| Formula | Case | Method | Hirshfeld group charge of SiH$_3$ [e] | Algebraically smallest Hirshfeld charge of an individual oxygen atom [e] | Maximum O partial atomic charge (Hirshfeld) [e] | sum of Hirshfeld atomic spin populations over the SiH$_3$ group | Lowest Hirshfeld atomic spin density among the O atoms | Highest O Hirshfeld spin population |
|---|---|---|---|---|---|---|---|---|
| gaseous SiH3OO | name: silylperoxyl radical | ωB97X-D3(BJ) | 0.22 | -0.13 | -0.09 | 0.03 | 0.27 | 0.70 |